HSEsol gives NdTl5S4 in C2/m (remark: 4f moments left out) a magnetic moment of 0.00 μB per atom.
r2SCAN+rVV10 predicts that Nb5Sr4O15 in C2/m has a magnetic moment of 0.00 μB per atom.